DFT results

PaSc₂NaO₆ [R3, rhombohedral] was studied in r2SCAN shifted to the HSE06 gap, where its direct absorption onset at α = 1 μm⁻¹ equals 5.22 eV, its calculated blueshift of the absorption onset from the bandgap equals 0.01 eV, its direct absorption onset at α = 10 μm⁻¹ equals 5.71 eV, its α_dir(589 nm) equals 0.00 per μm and its limiting efficiency of a 0.5-micrometre-thick solar cell based on the direct absorption spectrum equals 0.0 %. Ga₂Pt₄Sr [P4₂/mnm, tetragonal] was studied in r²SCAN, where its zz component of the Sr electric-field-gradient tensor in its principal axis system equals -2.26 ×10²¹ V/m², its η of the EFG at Sr equals 0.86, its magnitude of e²qQ/h at the Sr site equals 16.7 MHz, its highest Sr NQR frequency equals 2.61 MHz, its zz component of the Ga electric-field-gradient tensor in its principal axis system equals 8.75 ×10²¹ V/m² and its η of the EFG at Ga equals 0.10. C₈H₆Cl₂CuN₂ [C2/m, monoclinic] was studied in r2SCAN+rVV10, where its zz component of the Cu electric-field-gradient tensor in its principal axis system equals -10.5 ×10²¹ V/m², its η of the EFG at Cu equals 0.36, its magnitude of e²qQ/h at the Cu site equals 55.6 MHz, its highest Cu NQR frequency equals 28.4 MHz, its zz component of the N electric-field-gradient tensor in its principal axis system equals -6.05 ×10²¹ V/m² and its η of the EFG at N equals 0.38. Within r2SCAN+rVV10 shifted to the HSE06 gap, SnAg₂K₂Se₄ [P2/c, monoclinic] is found to have a static refractive index n(0) of 2.44, a high-frequency dielectric constant ε_∞ of 5.94, a real part of the complex refractive index at 589 nm of 2.76, a static electronic birefringence of 0.207, a birefringence value (Δn) at λ = 589 nm of 0.332 and a direct absorption onset at α = 1 μm⁻¹ of 1.84 eV.